Computed values

OH-terminated α-quartz SiO2(0001) (9.7 geminal silanols/nm²), etch step (*O)2SiF(OH) + HF(g) + HF(g) → (*O)SiF2(OH) + *OH + HF(g) (HF breaking the Si-O back bond, with a second HF as the proton's relay), 1.44 nm² cell | r2SCAN+rVV10 | Si-F distance of the newly formed bond in the product: 1.58 Å | O-H distance of the newly formed bond in the product: 0.96 Å
(100) silicon with a 2×1 dimer reconstruction and every dimer atom singly F-terminated, etch step (*Ge)(*Si)(*SiF)SiF + F2(g) → (*Ge)(*SiF)SiF2 + *SiF (F2 breaking the Si-Si back bond; Ge in place of one of the site's Si neighbours), 1.18 nm² cell | r2SCAN+rVV10 | length of the new Si-F bond in the product (shorter of two): 1.58 Å | length of the new Si-F bond in the product (longer of two): 1.63 Å
β-Si3N4(0001) with 6.0 × 10¹⁴ NH2/cm² and 6.0 × 10¹⁴ NH/cm², etch step (*N)2(*NH)Si(SH) + HF(g) → (*N)2(*NH)SiF + H2S(g) (HF replacing SH), 1.50 nm² cell | r2SCAN+rVV10 | product Si-F bond length (new bond): 1.61 Å
hydrogen-passivated Si0.5Ge0.5(100)-2×1 surface with a single H bonded to every dimer atom, etch step (*Ge)(*GeH)(*Si)SiF + HF(g) + H2O(g) → (*Ge)(*GeH)SiF2 + *SiH + H2O(g) (HF breaking the Si-Si back bond, with H2O as the proton's relay), at the Si that starts bonded to F at 1.61, Si at 2.36, Ge at 2.40 and Ge at 2.46 Å, whose 2.36 Å bond breaks, 1.22 nm² cell | r2SCAN+rVV10 (remark: one random arrangement of the alloy) | product Si-F bond length (new bond): 1.60 Å | product Si-H bond length (new bond): 1.49 Å